Au2Cs6IBr3 (No. 5) by PET-OMat-S (machine-learned potential) → shear modulus (Hill average) 4.56 GPa, Young's modulus (Hill average) 11.63 GPa, highest zone-centre vibration of the computed cell 74.76 cm⁻¹, energy of mixing from Cs3AuI2 and Cs3AuBr2 in the Immm structure 1.986 meV/atom, Poisson's ratio (Hill average) 0.274, longitudinal speed of sound in a polycrystal 1.890 km/s
CuSc2La (No. 99), on the lattice of LaY2Cu by DFT (LDA) (remark: without LO-TO splitting) → top optical phonon 171 cm⁻¹
Cu2GeCl6 (No. 148) by rVV10 → volume 22.0 Å³ per atom
ZnMgNa2As2 (No. 115) by hybrid DFT (HSE06) → elastic constant C13 22.09 GPa, elastic constant C33 91.86 GPa, elastic constant C44 13.52 GPa, Poisson's ratio (Hill average) 0.296, longitudinal speed of sound in a polycrystal 4.514 km/s, transverse speed of sound in a polycrystal 2.428 km/s
HgZn5O6 (No. 12) by DFT (r2SCAN) (remark: doubtful: the gap is so narrow that the bands may be inverted) → mean electron mass 0.17 electron masses
SnZrHfTe6 (No. 156) by hybrid DFT (HSE06) (remark: doubtful: it includes the strain energy of another functional's geometry) → energy of formation -0.72 eV per atom
Mg2SrSe3 (No. 71), on the lattice of CaMg2Se3 by SG4 → lowest optical phonon at the zone centre (negative if imaginary) 65.62 cm⁻¹, mean electronic relative permittivity 6.644, long-wavelength refractive index (mean over directions) 2.578
LuAt3 (No. 63) by r2SCAN+D3(BJ) → volume 42.2 Å³ per atom
Pt3Hf5 (No. 115), on the lattice of Ti5Pt3 by LAK (remark: doubtful) → density of states within about 0.2 eV of the Fermi level 0.488 states/eV per atom
Ga4AsSb3 (No. 121) by hybrid DFT (HSE06) → calculated smallest direct gap 0.743 eV [expt.: GaAs0.25Sb0.75 (alloy, F-43m): band gap = 0.68 eV (polycrystal, 300 K, optical)]
NbTaGe2Si2 (No. 38) by hybrid DFT (HSE06) → density of states within about 0.2 eV of the Fermi level 0.262 states/eV per atom
GaAu6Sr4Si (No. 42) by DFT (r2SCAN) → mean distance from Si to its 3 nearest neighbours 2.472 Å